DFT results

[PET-OMat-S (machine-learned potential)] inverse Heusler Fe2CoGe: formation energy from the elements = -0.17 eV atom⁻¹
[DFT (r2SCAN)] MoIr2Co (space group I4/mmm): a = 3.832 Å, c-axis lattice parameter = 7.498 Å